DFT results

## cubic diamond (C), N_C-V_C, charge -1, spin 1, about C3v symmetry, nucleus: C with 4 C at 1.50 to 1.56 Å, 1.5 Å from the atom with the most spin, mean of 6 alike
hybrid DFT (HSE06) results
smallest-magnitude principal value of the ¹³C hyperfine tensor: -4.99 MHz
¹³C hyperfine tensor eigenvalue with the second-largest absolute value: -7.90 MHz
¹³C hyperfine principal value A_zz (largest in magnitude): -8.26 MHz
core-polarization contribution to the ¹³C isotropic hyperfine coupling constant: 0.75 MHz

## 4H-SiC (#186), point defect N_i, 4H polytype, charge 0, spin 1/2, about Cs symmetry, nucleus: C with 4 Si at 1.85 to 1.90 Å, 2.78 Å from the atom with the most spin, mean of 4 alike
hybrid DFT (HSE06) results
smallest-magnitude principal value of the ¹³C hyperfine tensor: 14.1 MHz
¹³C hyperfine tensor eigenvalue with the second-largest absolute value: 14.3 MHz
¹³C hyperfine principal value A_zz (largest in magnitude): 22.2 MHz
core-polarization contribution to the ¹³C isotropic hyperfine coupling constant: -2.16 MHz